First-principles data

W2TiC3 (space group Cm); r²SCAN; bulk resistivity at room temperature 82.6 μΩ cm
ordered Cd0.4Zn0.6S0.6Se0.4 (space group Imm2), (010) in-plane biaxial strain of +3%; optB88-vdW; atomic volume 24.5 Å3/atom
Ga2AlP2As (space group P-3m1); optB88-vdW; atomic volume 18.2 Å3/atom
MgCd3Zn2Se6 (space group P1); GGA-PBEsol; aggregate shear-wave velocity V_S 1.899 km/s; elastic Debye temperature θ_D 215.2 K; directionally averaged hole effective mass (harmonic mean) 0.222 m_0